## ScCuAlSn (Pmmm)
HSE12s results
remark: without LO-TO splitting
maximum zone-center phonon frequency (no LO-TO splitting): 309 1/cm